Crystal	Space group	Case	Theory	Remark	me* [m_e]
ZrS3	Cmcm	at 4.5 GPa	r2SCAN+D3(BJ)	doubtful	0.79